Calculated properties

GFN1-xTB (tight binding) run on PtS2 (P-3m1), -1.5% uniaxial strain along [11-20], other dimensions held finished: lowest optical phonon at the zone centre (negative if imaginary) = -283.2 cm⁻¹
MACE-MPA-0 (machine-learned potential) run on Co2PdPt (P21/m) finished: shear modulus (Hill average) = 83.85 GPa, Young's modulus (Hill average) = 221.8 GPa, Poisson's ratio (Hill average) = 0.323, longitudinal speed of sound in a polycrystal = 4.988 km/s, transverse speed of sound in a polycrystal = 2.553 km/s, elastic Debye temperature = 357.3 K